Calculations on a surface O atom (bonded to 4 La; 1.3 Å below the adsorbate-free surface's top heavy atom; one of 2 alike) beside reacted Si2Cl6 (split into Cl4Si2 (on La and O) and 2 × Cl (on La)) on bare hexagonal La2O3(0001) (coverage 0.83 per nm²) with HSE06 ΔSCF on r2SCAN+rVV10 geometries (remark: its lab check passed, but had no case like this; the substrate's O line converged slowly; other products may be lower; a little less sure, as it converged slowly) yield a core-level O 1s binding-energy shift (relative to the substrate's own line) of -0.18 eV.
With r2SCAN ΔSCF, we obtain for an O atom (neighbours In at 2.04 Å (which has 5 O), In at 2.07 Å (5 O), In at 2.10 Å (5 O); 2.58 Å from the defect) at an O vacancy (charge +2; the missing O was bonded to 3 In and 1 Ga; nearest metals In at 2.4 Å, In at 2.5 Å, Ga at 2.7 Å, In at 2.7 Å and Ga at 3.2 Å) in a-In-Ga-O (cation ratio In:Ga = 1:1) (remark: not checked against measurements; a learned potential made the glass; the structure isn't a minimum in HSE06; without the cell's charged background, about 0.2 eV higher per unit of positive charge) a core-level O 1s binding-energy shift (relative to its element's mean in the defect-free film) of -0.17 eV.
With PBEsol ΔSCF on HSE06 geometries, we obtain for an O atom (bonded to 3 Hf at 2.03 to 2.24 Å; 2.5 Å from the defect's centre; 3.3 Å into the amorphous HfO2 from the interface) at an O vacancy (charge 0; 1.9 Å into the amorphous HfO2 from the interface) in a stack of amorphous HfO2 on amorphous InGaZnO4 (remark: atoms' shifts narrowly missed their lab check; one small model of the interface; includes a wider rearrangement of the stack; atoms move off their sites; the carrier is trapped on other atoms nearby) a core-level O 1s binding-energy shift (relative to the mean line inside the amorphous HfO2 without the defect) of -0.20 eV, an initial-state part of the O 1s shift (relative to the mean line inside the amorphous HfO2 without the defect) of -0.11 eV and a final-state (screening) part of the O 1s shift (relative to the mean line inside the amorphous HfO2 without the defect) of -0.09 eV.
With r2SCAN ΔSCF on r2SCAN+rVV10 geometries, we obtain for an O atom (in C4H10AlO3; bonded to 2 O) of the adsorbed product of the step O-AlEt2* + O3 → O-AlEt(OOOEt)* (earlier: AlEt3 monomer binds at O-H and loses Et as C2H6) on α-cristobalite SiO<sub>2</sub> (101) with silanol number α<sub>OH</sub> = 4.9 nm⁻² (single silanols) (at a coverage of 0.61/nm²) (remark: not checked against measurements; the product may have lower forms; less sure, as electrons probably drifted into a level that the hole pulls down) a core-level O 1s binding-energy shift (relative to O bonded to 2 O in gaseous O3) of -7.37 eV and a final-state (screening) part of the O 1s shift (relative to O bonded to 2 O in gaseous O3) of -2.19 eV.